DFT results

| formula | symmetry | method | result |
|---|---|---|---|
| IrTe6Br3 | R-3c | r2SCAN+rVV10 shifted to the HSE06 gap | computed E_onset − E_g 0.15 eV; direct absorption onset at α = 10 μm⁻¹ 2.11 eV; α at 589 nm (direct transitions only) 9.9 per μm; limiting efficiency of a 0.5-micrometre-thick solar cell based on the direct absorption spectrum 24.0 % |
| Ba2LaIr | R3m | DFT-r2SCAN | reflectance at 450 nm 33 %; reflectance at 550 nm 43 %; reflectance at 633 nm 42 %; reflectance at 650 nm 43 % |
| Cu3Ag | R-3m | DFT-r2SCAN | interband ε_2 averaged over 800–2500 nm 2.9 |
| RbMgRhF6 | Imma | DFT-r2SCAN | G-modulus 32.0 GPa; E 79.2 GPa; Poisson's ratio 0.24; calculated density 4.00 g/cm³; incompressibility K 49.0 GPa; universal anisotropy index (5G_V/G_R + K_V/K_R − 6) 0.22 |